Calculated properties

orthorhombic YNaSTe (No. 65) by r²SCAN-L => CBM effective mass 0.40 m_0
hexagonal Sr2Hg2PAs (No. 187) by HSE06 => electronic DOS in a window of about ±0.2 eV centered on the Fermi energy 0.376 states/eV per atom